Q: What does GGA-PBEsol give for Sr2CdO2ClBr (I4mm)?
A: The formation energy is -2.1 eV per atom.

Q: What does r²SCAN give for hexagonal Mo2Ru3Ni intermetallic (P-6m2, #187) (under +4.5% shear between [11-20] and [1-100])?
A: The density of states within about 0.2 eV of the Fermi level is 0.989 states/eV per atom, the spin polarisation near the Fermi level is -14.83 % and the largest spin moment on one atom is 0.636 μB.

Task: estimate the r²SCAN result for orthorhombic MgGeZn2SO3 (Pmm2, #25) (remark: doubtful).
Answer: mean electron effective mass 0.75 electron masses

Q: What does GGA-PBEsol give for orthorhombic TaRh2 intermetallic (Cmcm, #63)?
A: The density of states within about 0.2 eV of the Fermi level is 0.805 states/eV per atom, the Drude plasma energy (mean over directions) is 3.979 eV and the resistivity times mean free path, ρλ (mean over directions) is 11.90 10⁻¹⁶ Ω m².